Computed values

PET-OMat-S (machine-learned potential) predicts that GeSi4C4Sn [Imm2] (under biaxial strain of -1.5% in the (001) plane) has a strain-induced change in total energy of 4.494 meV atom⁻¹ and a mean biaxial stress (tension positive) of -3.606 GPa.